crystal, space group, system, method, formation energy [eV/atom]
HfTeS, "P-3m1, no. 164", -, rev-vdW-DF2, -1.2
Zn3AuGaS5, P1, -, r²SCAN+rVV10, -0.7
TaON, I41md, -, r²SCAN, -2.1
beta-Ag3VO4, -, -, HSE, -1.1
Ca4In6O13, "Iba2, no. 45", -, HSE, -2.0
PbBi4S7, "C2/m, no. 12", -, r²SCAN, -0.4
V3MoRu2, "P-3m1, no. 164", -, r²SCAN, -0.3
LaSnO, "P4/nmm, no. 129", -, r²SCAN+rVV10, -2.4
Ti3Be2, P4/mbm, no spin, r²SCAN, 0.0
MgCd2Se2S, "Imm2, no. 44", -, r²SCAN+rVV10, -1.0
Zr2Al, "I4/mcm, no. 140", -, r²SCAN, -0.4
La3In2, "Immm, no. 71", -, r²SCAN, -0.6
In3GaAl8Sb12, "P1, no. 1", -, HSEsol, -0.2
Nb20Ge14C, "P31m, no. 157", -, r²SCAN, -0.5
Zn2Ga, "I4/mmm, no. 139", -, r²SCAN+rVV10, 0.1
YNi4Si, "Cmmm, no. 65", -, r²SCAN, -0.6
MgMn4O8, "P-1, no. 2", -, HSE, -1.9
Ti5VRh6, "Immm, no. 71", -, LDA, -0.7
Ba24Nb15O60(SeO4), "R3m, no. 160", -, r²SCAN, -3.1
Ti4CN3, "R-3m, no. 166", -, r²SCAN+rVV10, -1.8
UIrSn, "P-62m, no. 189", -, r²SCAN, -0.7
Bi2O5, "C2/c, no. 15", nonmagnetic calculation, r²SCAN, -0.7
MnRhBi3, "Cmmm, no. 65", -, r²SCAN, -0.2
Sr15Cu8SnO24, "P1, no. 1", -, r²SCAN+U, -2.3
Sr2NiRh, R3m, -, r²SCAN, -0.2
Ba2HfS4, "I4/mmm, no. 139", -, r²SCANh, -2.3
Nd2Ni12Ge8H, P3m1, no spin, r²SCAN, -0.4
Tb5Zn4In, "P4/mmm, no. 123", -, r²SCAN, -0.4
K2As, "R-3m, no. 166", -, r²SCAN+rVV10, -0.5
Sr5Mn5O13, "P4/m, no. 83", -, r²SCAN+U, -2.6
Zn2SiTe4, "I-42m, no. 121", -, r²SCAN, -0.4
NdZnSbO, "P4/nmm, no. 129", -, r²SCAN+rVV10, -1.9